Calculated properties

compound & symmetry & method & result \\
\hline
4H SiC(11-20) on Pnma SrCO3(101) & - & r2SCAN+rVV10 with HSE06 band edges & valence band offset (SiC relative to SrCO3) 3.14 eV; conduction band offset (SiC relative to SrCO3) -0.123 eV \\
P-4m2 InGaAs2(100) [zincblende (110)] on C2/c Ba2ZnO3(010) & - & r2SCAN+rVV10 with HSE06 band edges & valence band offset (InGaAs2 relative to Ba2ZnO3) 0.809 eV; conduction band offset (InGaAs2 relative to Ba2ZnO3) -3.10 eV \\
P42/mnm MgF2 (110)/R-3m CuInO2 (01-12) heterostructure & - & r2SCAN+rVV10 with HSE06 band edges & valence band offset (MgF2 relative to CuInO2) -5.09 eV; conduction band offset (MgF2 relative to CuInO2) 2.85 eV \\
Fm-3m SrS (100)/Pm-3m SrTiO3 (100) heterostructure & - & r2SCAN+rVV10 with HSE06 band edges & valence band offset (SrS relative to SrTiO3) 1.48 eV; conduction band offset (SrS relative to SrTiO3) 1.56 eV \\
Zr2Co & I4/mcm, #140 & r2SCAN & net magnetic moment μ 0.00 μB per atom \\
R-3c LaAlO3 (0001) with a P42/mnm TiO2 (101) overlayer, lattice match 3 & - & r2SCAN+rVV10 & ideal work of separation 1.88 J/m2; shortest interatomic distance across the interface 1.88 Å; dipole potential step across the interface 1.11 eV \\
Zr13Be4B22 & P-6, #174 & r2SCAN & net magnetic moment μ 0.00 μB per atom \\
Na–AlAs (001) interface & - & r2SCAN & energy per unit interface area -0.235 J/m2 \\